DFT results

We ran HISS on VRuCoSi3 in R3m, rhombohedral (biaxially strained by +1% in the (0001) plane) and found that its density of states within about 0.2 eV of the Fermi level is 0.335 states/eV per atom, its energy relative to the unstrained cell is 2.974 meV/atom and its mean in-plane stress, positive in tension is 3.450 GPa.

When CsK3Au2Bi2 in Pm, monoclinic is calculated with PBEsol, the volume is 36 Å³/atom.

We ran PBEsol on TaSiP in P4/nmm, tetragonal and found that its bulk modulus is 190 GPa.

We ran PET-OMat-S (machine-learned potential) on Nb3Al3Si2C4 in P-3m1, trigonal and found that its elastic constant C44 is 38.53 GPa, its Poisson's ratio (Hill average) is 0.329, its longitudinal speed of sound in a polycrystal is 7.085 km/s, its transverse speed of sound in a polycrystal is 3.575 km/s and its elastic Debye temperature is 513.5 K.

We ran rVV10 on AlSBr in C2/m (remark: without LO-TO splitting) and found that its highest zone-center phonon frequency is 478 cm-1.

When ZrRuFePb in F-43m, cubic (fixed ZrRuFeSn cell) is calculated with PBEsol, the lowest optical phonon at the zone centre (negative if imaginary) is 176.4 cm⁻¹.

When RuNiCu in I4mm, tetragonal is calculated with SevenNet-0 (machine-learned potential), the formation energy is 0.1 eV/atom.

When W3V in Cmcm, orthorhombic is calculated with r2SCAN, the electron-phonon coupling constant λ is 0.177 and the electrons' mean free path at 300 K is 23.14 nm.

We ran HSE06 on SrYNO in P4/mmm and found that its calculated band gap is 1.6 eV.

We ran PBEsol on InSbO3 in R3m, rhombohedral and found that its static dielectric constant is 10.

We ran r2SCAN0+SOC on RbPtO6Cl in P312, trigonal and found that its calculated smallest direct gap is 4.383 eV.

When rock-salt TaC in Fm-3m (+0.8% biaxial strain in the (110) plane) is calculated with PET-OMat-S (machine-learned potential), the energy relative to the unstrained cell is 2.571 meV/atom and the mean in-plane stress, positive in tension is 4.500 GPa.